DFT results

O-covered Al(111) prepared by dosing 10 L of O2 at 450 K by kinetic Monte Carlo on the mean of r²SCAN and BEEF-vdW (remark: a bulk oxide is more stable) → oxygen coverage 0.61 ML
O-covered Os(0001) prepared by dosing 30 L of O2 at 200 K by kinetic Monte Carlo on BEEF-vdW (VASP) → oxygen coverage 0.72 ML